We ran LDA on Hg substituting for Ga in InGaSe2 [P63mc] (under -1.5% of biaxial strain in the (0001) plane, 1 in 8) and found that its calculated HOMO-LUMO gap is 0.000 eV.